DFT results

Calculations on rhombohedral SbI3 (R-3) with PBE+D3(BJ) yield a directionally averaged hole effective mass (harmonic mean) of 1.170 m_0.
Calculations on diantimony triselenide (Pnma) with PBE+D3(BJ) yield a directionally averaged hole effective mass (harmonic mean) of 0.423 m_0.
With r²SCAN, we obtain for CaGeMg (F-43m) a directionally averaged hole effective mass (harmonic mean) of 0.999 m_0, a VRH shear modulus G of 31.77 GPa, a Young's modulus E in the Hill approximation of 77.16 GPa, a C11 of 103.6 GPa and a C12 of 15.72 GPa.
With GGA-PBEsol, we obtain for GeHfO8Si2 (Pmmm) a directionally averaged hole effective mass (harmonic mean) of 1.742 m_0.
Calculations on Ge3Hf3N4O6 (Amm2) with r2SCAN+rVV10 (remark: doubtful) yield a directionally averaged hole effective mass (harmonic mean) of 0.933 m_0.
Calculations on CdMg3Te6Zn2 (Cm) with GGA-PBEsol yield a directionally averaged hole effective mass (harmonic mean) of 0.251 m_0, a VRH shear modulus G of 14.83 GPa, a Young's modulus E in the Hill approximation of 39.72 GPa, a highest zone-center phonon frequency of the computed cell of 263.5 cm^-1, a mixing energy relative to MgCdTe2 and MgZnTe2 in the R3m structure of -2.336 meV/atom and a νH of 0.339.
Calculations on a sheet of 3R-MoS2 (R3m) (1 layer) with vdW-DF2 yield a directionally averaged hole effective mass (harmonic mean) of 2.328 m_0.
Calculations on ordered Hf0.5Zr0.5SSe (P2/m) with PBE+D3(BJ) yield a directionally averaged hole effective mass (harmonic mean) of 0.476 m_0.
Calculations on Mo3SSe5 (Cm) with PBE+D3(BJ) yield a directionally averaged hole effective mass (harmonic mean) of 0.857 m_0 and a mixing energy relative to MoSe2 and MoS2 in the R3m structure of 0.172 meV/atom.
Calculations on a two-dimensional crystal of triarsenic acid (P-1) (2-layer slab) with r2SCAN+D4 (remark: doubtful) yield a directionally averaged hole effective mass (harmonic mean) of 7.865 m_0.
With r²SCAN, we obtain for ordered Ge0.5SnSi1.5N4 (Pm) (remark: doubtful) a directionally averaged hole effective mass (harmonic mean) of 1.696 m_0.
Calculations on Ga2InO6Sc (P-3m1) with GGA-PBEsol yield a directionally averaged hole effective mass (harmonic mean) of 2.280 m_0, a VRH shear modulus G of 80.86 GPa, a Young's modulus E in the Hill approximation of 212.9 GPa, a C11 of 293.9 GPa and a C12 of 154.8 GPa.
Calculations on CdMg2O6Zn3 (Cm) with GGA-PBE yield a directionally averaged hole effective mass (harmonic mean) of 0.637 m_0.
With PBE+D3(BJ), we obtain for ordered Hf0.5Zr0.5O2 (C2/m) (remark: doubtful) a directionally averaged hole effective mass (harmonic mean) of 2.561 m_0.
With LDA, we obtain for Ba4HfZrSi4O16 (P4) a directionally averaged hole effective mass (harmonic mean) of 2.706 m_0 and a mixing energy relative to Ba2HfSi2O8 and Ba2ZrSi2O8 in the P4bm structure of -0.042 meV/atom.
Calculations on AlAs6Ga5 (Cm) with GGA-PBE yield a directionally averaged hole effective mass (harmonic mean) of 0.067 m_0, a VRH shear modulus G of 39.80 GPa, a Young's modulus E in the Hill approximation of 98.81 GPa, a νH of 0.241 and a hardness (Vickers, empirical estimate) of 6.009 GPa.
Calculations on a two-dimensional crystal of diantimony trisulfide (R-3m) (2-layer slab) with optB88-vdW yield a directionally averaged hole effective mass (harmonic mean) of 1.472 m_0.
With r²SCAN, we obtain for a sheet of W2MoTe2S2Se2 a directionally averaged hole effective mass (harmonic mean) of 0.476 m_0 and a mixing energy relative to isostructural W2MoS4Se2 and W2MoTe4Se2 sheets of 4.811 meV/atom.
With GLLB-SC, we obtain for a sheet of WMoS2Se2 (Cm) (1 layer) a directionally averaged hole effective mass (harmonic mean) of 0.489 m_0.
Calculations on a two-dimensional crystal of ordered Sn0.5Ge0.5Se2 with GGA-PBEsol (remark: doubtful: the gap is so narrow that the bands may be inverted) yield a directionally averaged hole effective mass (harmonic mean) of 0.317 m_0.
Calculations on a two-dimensional crystal of ordered Sn0.5Ge0.5Bi2Te4 (C2/m) (1-layer) with PW91 yield a directionally averaged hole effective mass (harmonic mean) of 0.605 m_0.
Calculations on ordered SnSe0.625S0.375 (Cm) with rev-vdW-DF2 yield a directionally averaged hole effective mass (harmonic mean) of 0.300 m_0 and a mixing energy relative to SnS and SnSe in the Pnma structure of 6.020 meV/atom.
Calculations on O5SnW (Pm) with rSCAN (remark: doubtful) yield a directionally averaged hole effective mass (harmonic mean) of 2.367 m_0.
With r2SCAN+D3(BJ), we obtain for a two-dimensional crystal of brucite H2MgO2 (P-3m1) (2-layer slab) a directionally averaged hole effective mass (harmonic mean) of 1.069 m_0.